Simulation summary

Within transition-state theory on HSE06-D3(BJ)//r²SCAN+rVV10, the reaction GeH3* → GeH* + H2(g) (elimination from an adsorbed fragment; the group's H leaves with one of its own H atoms) at the two atoms of one dimer (Si-GeH3 and Si-H) on H-terminated Si(001)-(2×1) except at the reaction site (2.36 nm² slab cell) (remark: not checked against measurements; a higher saddle may lie on the way; the surface rearranged as it relaxed) is found to have a log10(k/s⁻¹) at 400 °C of 0.5, a log10(k/s⁻¹) at 600 °C of 3.4, a log10(k/s⁻¹) at 800 °C of 5.2 and a log10(k/s⁻¹) at 1000 °C of 6.5.

Within transition-state theory on RPBE//r²SCAN+rVV10, the etch step (*N)2SiF2 + HF(g) + NH3(g) → (*N)SiF3 + *NH + NH3(g) (HF breaking the Si-N back bond, with NH3 as the proton's relay; once the site has reacted with 1 HF; the site also has a dative bond to *NH2) on (0001) surface of β-Si3N4 with 6.0 NH2 nm⁻² and 6.0 NH nm⁻² (lateral cell area of 1.50 nm²) (remark: r2SCAN+rVV10 missed its lab check on barriers) is found to have a log10(k/s⁻¹) from the adsorbed state at 25 °C of -22.7, a log10(k/s⁻¹) from the adsorbed state at 250 °C of -7.7 and a log10(k/s⁻¹) from the adsorbed state at 600 °C of 0.3.

Within transition-state theory on rev-vdW-DF2//r²SCAN+rVV10, the etch step (*O)3SiBr + HF(g) + H2O(g) → (*O)2SiBrF + *OH + H2O(g) (HF breaking the Si-O back bond, with H2O as the proton's relay) on hydroxylated (101) face of α-cristobalite (SiO2) bearing 4.9 Q³ silanols per nm² (periodic slab with a lateral area of 1.63 nm²) (remark: r2SCAN+rVV10 missed its lab check on barriers; the products lie above the transition state) is found to have a log10(k/s⁻¹) for barrier crossing from the adsorbed state at 25 °C of -11.6, a log10(k/s⁻¹) for barrier crossing from the adsorbed state at 250 °C of -1.4 and a log10(k/s⁻¹) for barrier crossing from the adsorbed state at 600 °C of 4.0.

Within transition-state theory on r²SCAN+rVV10, the etch step (*Si)GeF3 + HF(g) + H2O(g) → *SiH + GeF4(g) + H2O(g) (HF breaking the last Ge-Si back bond, with H2O as the proton's relay; once the site has reacted with 2 HF) on Si0.5Ge0.5(100)-(2×1), with one H on each dimer atom (at a site where one Ge atom starts bonded to F at 1.72, F at 1.74, F at 1.74, Si at 2.39 Å, 1.22 nm² cell) (remark: this method missed its lab check on barriers; one random arrangement of the alloy) is found to have a log10(k/s⁻¹) from the adsorbed state at 25 °C of -19.4, a log10(k/s⁻¹) from the adsorbed state at 250 °C of -6.3 and a log10(k/s⁻¹) from the adsorbed state at 600 °C of 0.7.